Computed values

Cu₂Al₃ (space group P3̄m1), Al_Cu / r2SCAN + dilute-defect thermodynamics with r2SCAN vibrations (remark: not checked against measurements) / lg cd at thermal equilibrium, 400 °C, stoichiometric material, cd per lattice site: -9.2 / lg cd at thermal equilibrium, 400 °C, +0.2 at.% Al off stoichiometry, cd per lattice site: -9.1 / lg cd at thermal equilibrium, 400 °C, +0.2 at.% Cu off stoichiometry, cd per lattice site: -9.4
amorphous SiO2 with 4.1 OH per nm², gain peak (mostly the Si-O stretch of O bonded to Hf and Si) in the infrared difference spectrum (after less before, reacting groups only, field normal to the surface, 20 cm-1 line width) of the step O-H* + O-Hf(NEtMe)3* → (O)2Hf(NEtMe)2* + HNEtMe (earlier: Hf(NEtMe)4 binds at O-H and loses NEtMe as HNEtMe), 1.5 nm² cell / r2SCAN+rVV10 (remark: such values missed their lab check in r2SCAN+rVV10; one small patch, and a learned potential made the glass; the product may have lower forms) / ω_harm: 1032 cm-1
single Rh adatom on the fcc Rh (110) surface, unreconstructed surface / RPBE (remark: the same calculation in r2SCAN missed its lab check) / barrier height for migration along the [1̄10] direction: 0.50 eV / total diffusion barrier along [1̄10] (formation energy plus migration barrier): 0.98 eV / hopping barrier across [1̄10]: 0.77 eV / defect formation energy plus migration barrier across [1̄10]: 1.25 eV
clean (111) surface of copper, surface Cu atom (bonded to 9 Cu, and to Mo of the adsorbate; 0.2 Å below the adsorbate-free surface's top heavy atom) beside the adsorbed product of the step MoCl5 → MoCl4* + Cl*, adsorbate coverage of 1.14 per nm² / PBEsol ΔSCF on r2SCAN+rVV10 geometries (remark: its lab check passed, but had no case like this; the product may have lower forms) / Cu 2p3/2 core-electron binding energy (CEBE) from EF on a scale anchored to one measured line: 932.94 eV / Cu 2p3/2 core-level shift with respect to the substrate line: 0.13 eV
AlN(0001) fully covered by NH₂ and NH₃ in a 3:1 ratio, one per top Al site, reaction N-H* + HfCp2Me2 → N-Hf(C5H5)Me2* + CpH (HfCp2Me2 = bis(cyclopentadienyl)dimethylhafnium), 1.00 nm² periodic slab model / rev-vdW-DF2//r2SCAN+rVV10 (remark: not checked against measurements; other bonds change too; the polar slab has an unscreened field) / E(adsorbed products) − E(separated reactants): -0.01 eV / energy of the separated products relative to the separated reactants: 0.39 eV / E_des of the gaseous product: 0.40 eV
Ti_Cu substitutional defect at the (101) symmetric [010]-tilt grain boundary in θ-CuAl₂, Cu-site substitution, d = 1.3 Å from the GB plane, GB area per solute 0.92 nm² / r²SCAN (remark: not checked against measurements; a lower structure of the clean boundary exists; the solute relaxes over 1 Å off that site) / segregation energy E_seg (zero: solute substituting in bulk CuAl₂, negative: bound): -0.43 eV
intermediate formed when AlF₃ undergoes gas-phase ligand exchange with BH₃ to yield AlHF₂ and BH₂F, singlet state, after bond formation but before bond cleavage / r2SCAN-D4//ωB97X-D3(BJ) (remark: not checked against measurements) / enthalpy minus the summed enthalpies of the isolated reactants, all at 298 K: -97.1 kJ mol⁻¹
4H-carborundum, Fe_Si, 4H polytype, charge +2, spin 1, on the hexagonal site of Si, about C3v symmetry, nucleus: Si with 4 C at 1.88 to 1.89 Å, 5.33 Å from the atom with the most spin, mean of 9 alike / HSE (remark: may be spin-contaminated; the isotropic part lacks core polarization) / smallest-magnitude principal value of the ²⁹Si hyperfine tensor: -1.36 MHz / middle principal silicon-29 HFC value by magnitude: -1.44 MHz / largest-magnitude principal value of the ²⁹Si hyperfine tensor: -1.78 MHz
hydrogenated amorphous carbon (a-C:H, 36 at.% H, C₉₆H₅₄ cell), reaction C=C + HF → C(F)-CH of one molecule with one C=C bond, at one 1.32 Å bond picked as typical, with the attacked C bonded to 3 C, and the double bond's other C to 3 C at angles of 116° and 126° to the bond, before the molecule comes / r2SCAN+rVV10 (remark: the glass is a bond-switching model) / atoms-in-molecules (AIM) charge on the C undergoing attack: 0.12 e / Bader charge of the double bond's other C: -0.22 e
Ru(0001) with adsorbed CH₂C(O)CHC(CH)O / RPBE//rev-vdW-DF2 (remark: the same calculation in rev-vdW-DF2 missed its lab check) / E_form (ref. CH₄(g), H₂O(g), H₂(g)): 7.39 eV
(110) face of bare tungsten, ordered monolayer of the phosphonic acid C4H11O3P (R-PO(OH)2 → RPO3H* + ½ H2, R = butyl), packing density 4.72 molecules/nm², 1 per supercell / rev-vdW-DF2 (remark: this kind of calculation missed its lab check; such tilts were far too large) / tilt angle of the tails relative to the surface normal: 39 deg
pseudomorphic W/Mg(0001), θ = 1 ML / r2SCAN+rVV10 / electron work function: 5.13 eV / minimum interatomic distance between the first monolayer and substrate Mg: 2.87 Å / magnitude of the topmost atomic layer's Hirshfeld magnetic moment per atom (spin only): 0.64 μB / d-band center of the topmost atomic layer (EF = 0): 0.17 eV
N_O in amorphous In-Zn oxide (In:Zn = 5:1), O site, first coordination shell in the undefected structure: 2 Zn (1.86, 1.98 Å) + 1 In (2.04 Å) / DD-PBE0 (remark: a learned potential made the glass; not checked against measurements, and a related check on crystals missed; one site in one model) / (-/+) thermodynamic transition level below the conduction band edge: 0.27 eV / (-/+) thermodynamic transition level above the valence band edge: 2.27 eV
the gas-phase reaction BF3(OH2) → BF3 + H2O / a collision-limit estimate on r2SCAN-D4//PBE0-D3(BJ) (remark: not checked against measurements) / maximum possible log10 k∞ at 200 °C, k∞ in s⁻¹: 12.6
gas-phase dissociation nBuNH2⁺ → CH3CH2CH2CH2NH⁺ (rearranged) + H, parent molecule: butylamine / ωB97M-V//ωB97X-D3(BJ) (remark: not checked against measurements) / dissociation energy at 0 K: 0.75 eV
amorphous Si3N4 with 4.3 NH2 and 4.3 NH per nm², tetrakis(dimethylamido)hafnium adsorbed on a full inhibitor layer of acetylacetone (enol) (bound by Hacac + NH2* → C5H7O2* + NH3; 3.4 per nm²), less one molecule per cell,, 1.16 nm² cell / optB88-vdW//r2SCAN+rVV10 (remark: not checked against measurements; one patch of a glass that a learned potential made; the slab has a lower form) / molecular ΔE_ads (negative for binding): -1.22 eV
SiCl(CH₃)₃* dissociation into SiCl(CH₃)₂* and CH₃* on Co(0001) / harmonic transition-state theory on RPBE//rev-vdW-DF2 (remark: the path may rise further; only an estimate, as no saddle converged; further bonds break past the saddle) / log10 of the reverse reaction rate per site in s⁻¹ at unit coverages and 300 °C: -0.7 / log10 of the reactive sticking coefficient at 300 °C: -21.3
NiAl (space group Pm-3m), C-C pair (C off-centre on a vacant Ni site), CsCl type structure, 108-site supercell / RPBE on rescaled r2SCAN geometries (remark: not checked against measurements; the lone C has another site of nearly the same energy; may include binding to the vacancy beside C; the two sharing one site, which wasn't tried, may be lower; only an order of magnitude, with no vibrational entropy) / common logarithm of the equilibrium pair formation constant at 100 °C (pairs over the product of unbound solutes, each normalised per host atom, at infinite dilution): 19.0 / common logarithm of the equilibrium pair formation constant at 400 °C (pairs over the product of unbound solutes, each normalised per host atom, at infinite dilution): 10.6
interstitial H at the Σ5 (310)[001] symmetric tilt grain boundary in bcc Mo, boundary area 0.31 nm² per hydrogen atom, laterally clamped tension normal to the boundary at 0 K, bicrystal with 52 sites, least width 5.2 Å, boundary spacing 13 Å, clean bicrystal length as gauge length, tension counted positive / RPBE / normal stress under 0% tensile strain: -1.4 GPa / normal stress under 3% tensile strain: 8.8 GPa / normal stress under 6% tensile strain: 17.1 GPa / normal stress under 9% tensile strain: 23.1 GPa / normal stress under 10.5% tensile strain: 25.0 GPa / normal stress under 11.25% tensile strain: 22.5 GPa
freestanding (111)-oriented HfO₂ thin film 3 cation layers thick, cut from the ferroelectric orthorhombic Pca2_1 phase, c-axis polarization, per 45 Å² cell: 1 extra OH⁻ on the positive side, 1 extra H⁺ on the negative side / r2SCAN+rVV10 (remark: not checked against measurements) / mean bond distance from O to its 2 nearest-neighbor cations at the surface the polarization points away from: 2.00 Å / average Bader charge of O bonded to 2 cations at the negative polar face: -1.28 e / mean bond distance from O to its 3 nearest-neighbor cations at the surface the polarization points away from: 2.14 Å / average Bader charge of O bonded to 3 cations at the negative polar face: -1.33 e / mean bond distance from O to its 4 nearest-neighbor cations at the surface the polarization points away from: 2.17 Å / average Bader charge of O bonded to 4 cations at the negative polar face: -1.33 e
amorphous In-Ga-Zn oxide (In:Ga:Zn = 2:1:1), Ga atom (bonded to 5 O; 2.85 Å from the defect) at an O vacancy (charge +2; the missing O was bonded to 2 In and 2 Zn; nearest metals Zn at 2.2 Å, Zn at 2.4 Å, In at 2.5 Å, In at 2.7 Å and Ga at 2.9 Å) / HSE06 on r2SCAN geometries (remark: such values missed their lab check; a learned potential made the glass; includes a lasting rearrangement of the glass; the sign means little, as η is near 1) / ⁷¹Ga quadrupole coupling C_Q (eQV_zz/h): 10.4 MHz
gaseous C2Cl4⁻, doublet, anion of: tetrachloroethylene / ωB97X-D3(BJ) / smallest carbon-chlorine bond distance: 1.708 Å / max. C-Cl bond distance: 2.370 Å / C-C internuclear distance: 1.317 Å
formation of [Hg(NH₂OH)(H₂O)₅]²⁺ from [Hg(H₂O)₆]²⁺ and NH₂OH in aqueous solution with release of H₂O, ligand, in any protonation state: hydroxylamine / PBE0-D3(BJ)/SMD//B3LYP-D4 with 12 explicit outer waters (remark: the same calculation in ωB97M-V/SMD missed its lab check; the method's mean absolute error on like measurements is 2.2 log units) / log10 of the complex formation constant at 25 °C: 7.6
a-Al₂O₃ with an OH site density of 7.2 sites/nm², reaction O-[C3H9Si]* + AlMe2(OiPr) → O-AlMe(OiPr)* + [C3H9Si]Me (AlMe2(OiPr) = isopropoxodimethylaluminium) at a full inhibitor layer of (dimethylamino)trimethylsilane (bound by SiMe3(NMe2) + H* → SiC3H9* + C2H7N; 2.7 per nm²), 1.11 nm² periodic slab model / rev-vdW-DF2//r2SCAN+rVV10 (remark: not checked against measurements; one patch of a glass that a learned potential made; the slab has a lower form) / transition-state energy relative to the separated reactants: 0.42 eV / activation barrier from the adsorbed state: 1.45 eV / E(adsorbed products) − E(separated reactants): -0.74 eV / energy of the separated products relative to the separated reactants: -0.49 eV
amorphous In-Ga-Zn-O (In:Ga:Zn = 1:3:2), O atom (bonded to 2 Ga and 2 Zn; to 2 Ga and 1 Zn without the defect; 3.04 Å from the defect) at an O vacancy (charge 0; the missing O was bonded to 1 In and 2 Ga; nearest metals Ga at 1.5 Å, Ga at 1.6 Å, In at 2.7 Å, Zn at 3.3 Å and In at 3.5 Å) / LAK on r2SCAN geometries (remark: such values missed their lab check; a learned potential made the glass) / ¹⁷O C_Q: 3.37 MHz
amorphous In-Ga-Zn-O (In:Ga:Zn = 5:1:3), O atom (bonded to 3 In and 1 Zn at 2.11 to 2.35 Å), non-defective cell, melt-quench realization 1 / r²SCAN (remark: such values missed their lab check; a learned potential made the glass) / ¹⁷O C_Q: 3.83 MHz / asymmetry parameter of the nuclear quadrupole interaction: 0.04
sublimation 1/2 Al2(NEt2)2(tBu)2H2(s) → AlC8H20N(g), molecular solid in P21/c, primitive cell of 2 formula units, assumed to pack like the corresponding gallium compound / PBE0-D4//rev-vdW-DF2 (remark: the same calculation in rev-vdW-DF2 missed its lab check on differences between like compounds) / electronic energy change on sublimation (no vibrational terms): 172.7 kJ mol⁻¹ / approximate solid-to-gas enthalpy change at 298 K (static energy change − 2RT): 167.8 kJ mol⁻¹
the aqueous cleavage of the Si-H bond of SiF3-H by OH⁻, 3 further explicit waters, etchant at 1 mol/L, associative path / LC-ωPBE-D3(BJ)/SMD//B3LYP-D4 (remark: this method missed its lab check; no saddle was found, so a constrained structure stands in for it) / first transition-state free energy with respect to infinitely separated reactants (silicon–oxygen bond formation and hydrogen transfer, 25 °C): 35.1 kJ mol⁻¹
carbon (space group Fd3̄m), Se_C, defects of charge +2 at 1 × 10²⁰ cm⁻³, no scattering by free electrons or holes / HSE06 (partly with r2SCAN force constants) + T-matrix and Boltzmann transport (remark: the same calculation in r2SCAN missed its lab check on dopants that give free carriers; from a small supercell, whose images affect the defect strongly) / relative decrease in lattice thermal conductivity κL at 300 K: 76 % / increase in thermal resistivity at 300 K: 1.2 m K/kW
gas-phase dissociative electron attachment e⁻ + InMe3(PMe3) → InMe2(PMe3)⁻ + CH3 / ωB97M-V//ωB97X-D3(BJ) (remark: not checked against measurements) / thermodynamic threshold (T = 0 K): 2.02 eV
zinc-blende boron nitride, V_N, charge 0, spin 1/2, about D2d symmetry, nucleus: B with 4 N at 1.56 Å, 2.52 Å from the atom with the most spin, mean of 8 alike / DD-PBE0 on HSE06 geometries / ¹¹B Fermi contact term A_iso: 7.49 MHz / ¹¹B anisotropic hyperfine constant b (A∥ = a + 2b): 0.98 MHz / ¹¹B nuclear quadrupole coupling eQV_zz/h: 0.06 MHz / Voronoi spin population of the atom: 0.008 electrons
clean rutile-type SnO₂(110), etch step CH3Cl(g) → CH3 (on 1 O) + Cl (on 1 Sn) (CH3Cl breaking its C-Cl bond), lateral cell size: 1.29 nm² / transition-state theory on r2SCAN+rVV10 (remark: not checked against measurements; sensitive to the slab's thickness) / log10(r/s⁻¹) for barrier crossing per vacant site from the gas at 1 Torr and 250 °C: -0.2 / log10(r/s⁻¹) for barrier crossing per vacant site from the gas at 1 Torr and 600 °C: 0.6 / log10 of the rate constant in s⁻¹ for reaction from the adsorbed state at 25 °C: -6.8 / log10 of the rate constant in s⁻¹ for reaction from the adsorbed state at 250 °C: 1.2 / log10 of the rate constant in s⁻¹ for reaction from the adsorbed state at 600 °C: 5.4